Simulation summary

H diffusion toward the bulk at the tetragonal WSi₂(112) surface with Si termination, 1.2 H/nm², most stable surface site → most stable subsurface site within the top 2.15 Å, no tunneling correction by r2SCAN+rVV10 + harmonic transition-state theory on rescaled rev-vdW-DF2 geometries and vibrations (remark: not checked against measurements) -> log10 of the rate constant in s⁻¹ (200 °C) -7.9, log10 of the rate constant in s⁻¹ (300 °C) -4.2, log10 of the rate constant in s⁻¹ (400 °C) -1.6
amorphous-phase Nb₂O₅, reaction Nb-O + H2O → Nb-OH + H-O of one molecule with one Nb-O bond, one 1.86 Å bond screened for low saddle-point and product energies, nearest neighbours 5 O for the attacked Nb and 2 Nb for the leaving O, whose bond angle is 110° by transition-state theory on r2SCAN+rVV10 (remark: not checked against measurements; a learned potential made the glass; other bonds change too; the search is unsure in glasses with a metal; the attacked bond doesn't fully break; no tunnelling or back reaction) -> log10 of the rate constant in s⁻¹ (once the molecule is beside the bond, 400 °C) 8.0, log10 of the rate constant in s⁻¹ (once the molecule is beside the bond, 900 °C) 10.0